K3MnN3 in C2/m, monoclinic | r²SCAN | main component V_zz of the EFG tensor at Mn: 5.23 ×10²¹ V/m² | asymmetry parameter η of the Mn EFG tensor: 0.44 | absolute value of eQV_zz/h at the manganese nucleus: 41.7 MHz | highest NQR transition frequency for Mn: 12.1 MHz
MnPtSb in F-43m, cubic | r²SCAN | Mn-3d N(E_F) per eV per Mn atom: 0.21 | Pt-5d N(E_F) per eV per Pt atom: 0.18 | Sb-5s N(E_F) per eV per Sb atom: 0.044 | Sb-5p N(E_F) per eV per Sb atom: 0.33
CrPd2Au in P4/mmm, tetragonal | r²SCAN | bulk modulus B: 159 GPa
TlFe3(CO3)4 in C2, monoclinic | HSE06 | calculated bandgap energy: 0.89 eV